DFT results

Within DFT (PBEsol), InGa3Al2P6 (space group P-4m2) is found to have an electron effective mass of 0.34 mₑ.